## GaF3(01-12) plus one GaF3 unit, ligand transfer F* + Hacac → acac* + HF, which hands acac to the added Ga atom (originally bonded to 6 F), 2.01 nm² slab cell
r2SCAN+rVV10 results
O-Ga separation at the saddle point (bond formed in the reaction): 1.87 Å
H-F separation at the saddle point (bond formed in the reaction): 1.17 Å
interatomic H-O distance in the activated complex (bond cleaved by the reaction): 1.19 Å
interatomic F-Ga distance in the activated complex (bond cleaved by the reaction): 1.93 Å
lower-bound estimate of the imaginary harmonic frequency at the transition state: 570 cm^-1

## N at a subsurface interstitial site of Mo(100), N coverage 10.1 atoms/nm² (8 per cell), most weakly bound atom at its most stable site 2.15–4.3 Å below the surface, the rest staying adsorbed
rev-vdW-DF2 results
remark: this method missed its lab check on pure metals
ΔE relative to on-surface N: 2.41 eV